Computed values

## TaW$_7$ (space group C2/m), uniaxial [100] strain of +1.6%, laterally clamped
HSE results
calculated energy band gap: 0.00 eV